Computed values

DFT (r2SCAN) gives an extra Hf atom in amorphous Hf41Si11N48 (relaxed from the largest voids, mean over sites) (remark: a learned potential made the glass) a q<sub>Bader</sub>(Hf) at the energy minimum of 1.94 e, a volume of the Bader basin of Hf at its resting site of 12.8 Å3, a μ(Hf) at the equilibrium site of 0 Bohr magnetons and a nearest-neighbor distance of Hf in the relaxed structure of 2.09 Å.
r2SCAN+rVV10 gives the etch step (*Ge)(*GeH)2Ge(OH) + H2O(g) + NH3(g) → (*Ge)(*GeH)Ge(OH)2 + *GeH2 + NH3(g) (H2O breaking the Ge-Ge chain bond, with NH3 as the proton's relay) on H/Ge(110) at a coverage of one H on every top-layer Ge atom (A<sub>cell</sub> = 1.36 nm²) a Ge-O distance at the transition state (a bond that the reaction forms) of 1.82 Å, a N-H distance at the transition state (a bond that the reaction forms) of 1.02 Å, a Ge-H distance at the transition state (a bond that the reaction forms) of 1.79 Å, a scissile O–H bond length in the transition structure of 2.12 Å, a scissile N–H bond length in the transition structure of 1.37 Å and a TS bond distance of the Ge–Ge bond cleaved in the reaction of 3.49 Å.
transition-state theory on r2SCAN+rVV10 gives a single Ta adatom on graphene under 3% of biaxial tension (remark: this method missed its lab check on barriers) a rate constant k<sub>hop</sub>(25 °C) per path, easiest direction of 8.8 s⁻¹, a rate constant k<sub>hop</sub>(100 °C) per path, easiest direction of 1900 s⁻¹, a rate constant k<sub>hop</sub>(250 °C) per path, easiest direction of 850000 s⁻¹ and a rate constant k<sub>hop</sub>(400 °C) per path, easiest direction of 2.5e+07 s⁻¹.
LAK on r2SCAN geometries gives Pb-doped 4H-SiC (P6₃mc, 1.56% of Si sites substituted, 7.6×10²⁰ cm⁻³) (periodic supercell, dopant charge state q = 0, h site next to 4 C, undoped r2SCAN cell parameters, site point group 3m, SOC not included) (remark: not checked against measurements; another form is close in energy, and other methods may prefer it) a ratio of doped to pristine conduction band velocity where E<sub>F</sub> would lie with one electron per dopant, corrected for the array's zone folding of 1.01, an unfolded conduction-band spectral weight at the Fermi level expected for one electron per dopant of 96 %, a fraction of conduction-band weight on lead at the level one electron per dopant would fill to of 1.0 % and a site-projected conduction-band weight (replaced atom, before doping, at the level reached with one electron per dopant) of 1.2 %.
ωB97X-D3(BJ) gives the gas-phase protolysis WOF4 + HN(CH3)2 → WO(N(CH3)2)F3 + HF a distance between the W and F atoms of the reacting bond in the first reactant of 1.85 Å, a W–F Mayer bond order in the first reactant (reacting bond) of 1.02, a Hirshfeld charge q_W in reactant 1 of 1.01 e, a R_H–N (reacting bond in reactant 2) of 1.01 Å and a Mayer bond index for the H-N bond that reacts in the second reactant of 0.98.
HSE06 ΔSCF predicts that a Si atom (bonded to 1 N at 1.76 Å, 1 O at 1.79 Å and 2 C at 1.80 to 1.82 Å; bonded to the added N; 0.9 Å into the 4H-SiC from the interface) at N on C's site with added H (charge +2; 0.5 Å into the 4H-SiC from the interface) in a stack of SiO<sub>2</sub>/4H-SiC(11-20) (remark: atoms' shifts narrowly missed their lab check; one small model of the interface; the frozen core made Si's shifts 12% too large in test molecules) has a Si 2p BE shift (reference: mean peak position inside defect-free 4H-SiC) of 2.75 eV.
optB88-vdW//rev-vdW-DF2 gives the reaction CHCHCCCHCHC* → CCHCHCC* + C2H2* on Ir(100) (remark: the same calculation in rev-vdW-DF2 missed its lab check) an energy barrier for the surface reaction from the adsorbed initial state of 1.36 eV.
r2SCAN+rVV10//rev-vdW-DF2 predicts that bond scission in SiH<sub>2</sub>N(CH<sub>3</sub>)<sub>2</sub>* to give N(CH<sub>3</sub>)<sub>2</sub>* and SiH<sub>2</sub>* on NiSi(010) with a mixed Ni–Si termination (axis convention b < a < c) (remark: not checked against measurements) has a ΔE<sub>r</sub> (each adsorbed species calculated separately) of -0.22 eV.
RPBE//r2SCAN+rVV10 predicts that the reaction Si-H* + Ga(NMe2)3 → Si-Ga(NMe2)2* + HNMe2 (ligand exchange on a hydrogen-ended surface) on Si(100)-(2×1) with a monolayer of hydrogen (one H on every dimerized Si) (A<sub>cell</sub> = 1.18 nm²) (remark: not checked against measurements) has an energy change on reactant adsorption (adsorbed minus separated) of 0.51 eV, a reaction energy with reactants and products at infinite separation of -0.20 eV, a reaction energy from isolated reactants to adsorbed products (before desorption) of -0.17 eV and an E<sub>des</sub> of the gas-phase product of -0.03 eV.
r2SCAN with semicore states gives an O atom (bonded to 1 In and 3 Zn at 1.96 to 2.11 Å) in non-crystalline In–Ga–Zn oxide with [In]:[Ga]:[Zn] = 5:1:3 (pristine, quenched model 6) (remark: such values missed their lab check; a learned potential made the glass) a nuclear quadrupole coupling constant C_Q of ¹⁷O of 2.45 MHz.
DFT (r2SCAN) predicts that a pair made of a F substitutional on O and a La substitutional on Zr in ordered Hf<sub>0.5</sub>Zr<sub>0.5</sub>O<sub>2</sub> (Pc) (polar orthorhombic polymorph, (001) planes occupied alternately by hafnium and zirconium, defect of net charge 0 at the oxygen position 2.04 to 2.16 Å from 2 Zr and 2.13 Å from 1 Hf) (remark: such values missed their lab check, which had only other elements; the frozen core may make Hf's shifts 10 to 20% too large) has a Hf 4f binding energy shift relative to defect-free bulk in the initial-state approximation (single atom 2.9 Å from the defect centre) of 0.12 eV.
PBEsol on r2SCAN geometries predicts that dissolved Ca in TiC (Fm-3m) (rich limits set by the pure elements or spontaneous vacancies, ignoring other compounds) (remark: the same calculation in r2SCAN missed its lab check; this route is in doubt) has an equilibrium activation energy for diffusion by the Ti vacancy mechanism, relative to its most stable site (Ti-rich limit) of 7.42 eV and a Q (V_Ti mechanism, equilibrium, C-rich, from the most stable site) of 6.75 eV.
r2SCAN+rVV10 gives a 6-atom Re cluster on monolayer MoSe2 (lowest heaped or upright form) a shortest intracluster Re–Re distance of 2.43 Å, a shortest distance to a surface Se atom of 2.48 Å, a total Bader charge of the cluster of 1.02 e, a m<sub>s</sub> of the cluster (Hirshfeld, net) of 1.9 Bohr magnetons and an E<sub>adh</sub> (vs. isolated cluster at its as-adsorbed geometry, positive if bound) of 4.80 eV.
r2SCAN+rVV10//rev-vdW-DF2 predicts that the reaction cyclo[C(CH3)(SiH2)CHCHCHCH]* → (MeCp)* + SiH2* on Si-terminated ZrSi2(021) (axes c < a < b) (remark: the same calculation in rev-vdW-DF2 missed its lab check) has an energy barrier for the surface reaction from the adsorbed initial state of 0.79 eV.
hybrid DFT (HSE06) gives a Se substitutional on O in wurtzite beryllium oxide (P6<sub>3</sub>mc) (remark: the host's gap may be too narrow) a (4+/2+) defect level above the top of the valence band of 0.81 eV, a (4+/2+) defect level below the bottom of the conduction band of 8.76 eV, a (2+/+) defect level above the top of the valence band of 1.80 eV, a (2+/+) defect level below the bottom of the conduction band of 7.77 eV, a (+/0) defect level above the top of the valence band of 2.21 eV and a donor ionization energy (+/0) of 7.35 eV.
r2SCAN+rVV10 gives substitutional Ni on a Ti site at the C54 TiSi<sub>2</sub>(001)/bilayer graphene coincidence interface (one solute per 0.59 nm², 1:4 surface-cell ratio, relative rotation 0.1°, graphene under -2.8% and -3.4% strain, lattice constants a < b < c) (remark: not checked against measurements; an idealized interface, with no sites tried inside the graphene; the fracture surfaces are metastable) a free-surface segregation energy (substitutional, bulk TiSi<sub>2</sub> reference, solute on the TiSi<sub>2</sub> fracture face, negative = binding) of -2.18 eV.
rev-vdW-DF2 predicts that an ordered monolayer of the phosphonic acid C6H6F9O3P (R-PO(OH)2 → RPO3H* + ½ H2, R = 1H,1H,2H,2H-perfluorohexyl) on bare Au(111) surface (molecules packed at 2.29 per nm², 1 to a cell) (remark: this kind of calculation missed its lab check; without the herringbone reconstruction) has a d<sub>SAM</sub> (top uncoated-surface atom to top adsorbate atom, excl. H) of 7.8 Å.
r2SCAN+rVV10 gives the band of the rock of CH3 bonded to Si (mixed with the motion of the slab's own bonds; the 2nd highest in wavenumber of 3 such; 3 modes per cell) at the reacting site after the step O-H* + SiMe3(NC4H8) → O-SiMe2(NC4H8)* + CH4 on amorphous SiO<sub>2</sub> with 4.1 OH/nm² (1.5 nm² per periodic cell) (remark: such values missed their lab check in r2SCAN+rVV10; one small patch, and a learned potential made the glass; the product may have lower forms) an intensity-weighted harmonic frequency ΣI_iω_i/ΣI_i of 748 cm^-1 and a harmonic frequency of the deuterated isotopologue (D replacing H) of 605 cm^-1.
RPBE ΔSCF on r2SCAN+rVV10 geometries gives a C atom (bonded to H and 2 C, and to Pt of the surface; one of 5 alike) of intact adsorbed aniline on clean Pt(111) surface (at a coverage of 0.94/nm²) (remark: its lab check passed, but had no case like this) a C 1s core-level binding energy relative to E<sub>F</sub> (calibrated against one experimental peak) of 284.47 eV.
ωB97M-V//ωB97X-D3(BJ) gives gaseous Y(NMe2)3 (name: tris(dimethylamido)yttrium) an Y 5s character of the excess-electron orbital in the relaxed anion of 41 %, an Y 4d character of the excess-electron orbital in the relaxed anion of 19 %, an excess-electron orbital weight outside the occupied free-atom shells (relaxed anion) of 33 % and an RMS orbital radius of the additional electron in the relaxed negative ion of 2.8 Å.
B3LYP-D4/C-PCM gives the second intermediate in the aqueous cleavage of the Si-O bond of Si(OH)3-OSn(OH)3 (a cluster model of a silicate of Sn) by HF (3 further explicit waters, etchant at 1 mol/L, associative path; at this point: adduct) an internuclear distance of the scissile Si–O bond to the leaving group of 1.814 Å, an interatomic distance between Si and F in the new bond of 1.711 Å and a ∠(new bond, bond to LG) of 179 degrees.
r2SCAN on r2SCAN+rVV10 geometries predicts that an N atom (bonded to 2 C, and to 2 Ta of the surface) of intact adsorbed pyridine on clean Ta(110) surface (at a coverage of 0.81/nm²) has a Q<sub>Bader</sub> of N (ground state) of -1.37 e, a Bader charge of N with the core hole (hole charge included) of -1.25 e and a gain in QTAIM electron population of the adsorbate due to the core hole (exaggerates the charge transfer) of 0.76.
rev-vdW-DF2//r2SCAN+rVV10 gives the reaction H2(g) + C2H5* → H* + C2H6(g) (exchange with a surface group; the molecule's H atom bonds to the surface group's C atom, and the rest of the molecule stays on the surface) at a surface Ga atom on otherwise clean (11-20)-oriented GaN surface (H adsorbed on a neighbouring N atom, 1.14 nm² slab cell) (remark: not checked against measurements) an energy of adsorption before reaction, with negative values for bound states of -0.12 eV, an energy of the separated products relative to the separated reactants of 0.25 eV, a ΔE<sub>rxn</sub> from the separated reactants to the separated products, at the most favourable site found of -0.26 eV and a reaction energy from separated reactants to adsorbed products, before desorption of -0.07 eV.
TASK gives interstitial H near the interface of nitrided SiO2 on Si(110) (0.5 Å inside a-SiO<sub>2</sub> from interface 1, coordinated by 1 N (q = +1) or 1 Si (q = -1)) (remark: one site in one model; one charge is only metastable; the H stays a proton, with its electrons on the stack's own atoms; the same calculation in HSE06 missed its lab check) a +1/0 trap level above the silicon valence band edge of 1.33 eV.